r2SCAN+rVV10 gives bis(ethylcyclopentadienyl)ruthenium adsorbed on a full inhibitor layer of (dimethylamino)trimethylsilane (bound by SiMe3(NMe2) + H* → SiC3H9* + C2H7N; 2.5 per nm²), less one molecule per cell, on amorphous HfO₂ with 6.7×10¹⁴ OH/cm² (surface cell area 1.19 nm²) (remark: one patch of a glass that a learned potential made) a closest approach of the molecule's H to any surface Hf atom of 3.29 Å, a precursor Ru height above the top non-hydrogen atom of the undisturbed layer of -0.7 Å and a total Bader charge of the adsorbed molecule of -0.01 e.